DFT results

Q: What does r²SCAN give for B replacing C paired with N replacing C (B_C–N_C) in 3C-silicon carbide (most stable geometry for each charge state) (remark: not checked against measurements)?
A: The relaxation volume (charge +1, Fermi level at the valence band top) is 2.1 Å³, the relaxation volume (charge +1, Fermi level at the conduction band bottom) is 1.7 Å³, the slope of the formation energy with tensile biaxial strain in the (001) plane (charge +1, Fermi level at the valence band top, minimum over orientations) is -64 meV/%, the slope of the formation energy with tensile biaxial strain in the (001) plane (charge +1, Fermi level at the valence band top, maximum over orientations) is 7 meV/%, the slope of the formation energy with tensile strain under uniaxial stress along [110] (charge +1, Fermi level at the valence band top, minimum over orientations) is -35 meV/% and the slope of the formation energy with tensile strain under uniaxial stress along [110] (charge +1, Fermi level at the valence band top, maximum over orientations) is 43 meV/%.